Task: estimate the Boltzmann equation in PET-MAD, on a structure that the potential relaxed and DFT didn't result for SnZnCdCsP3 in Ama2 (temperature: 300).
Answer: ratio of coherences' conductivity κ_C to total lattice thermal conductivity at 300 K (Boltzmann equation, machine-learned force field) 3.08 %, τ_4ph⁻¹/τ_tot⁻¹ for heat-carrying phonons at T = 300 K (machine-learned potential, Boltzmann equation) 22.2 %, κ-weighted median phonon MFP (MLIP, BTE, 300 K) 95.9 nm, lattice thermal conductivity along the a axis at 300 K from the Boltzmann transport equation with a machine learning interatomic potential 3.61 W m⁻¹ K⁻¹, lattice contribution to the thermal conductivity along b at 300 K (Boltzmann transport, ML interatomic potential) 4.34 W m⁻¹ K⁻¹ and phonon thermal conductivity along the c axis at 300 K from the BTE with an ML potential 4.39 W m⁻¹ K⁻¹

Q: What does r2SCAN+rVV10 give for the (01-14) surface of Pt2Se3S in P-3m1?
A: The γ_surf is 1.0 J m-2.